Simulation summary

When intermetallic VFe$_2$Zn (space group Fm$\bar{3}$m) is calculated with r²SCAN, the reflectance (450 nm) is 54 %, the reflectance (550 nm) is 58 %, the reflectance (633 nm) is 52 % and the reflectance (650 nm) is 51 %.

When Nb2NiCu (space group P4/mmm) is calculated with r²SCAN, the reflectance (450 nm) is 50 %, the reflectance (550 nm) is 53 %, the reflectance (633 nm) is 63 % and the reflectance (650 nm) is 65 %.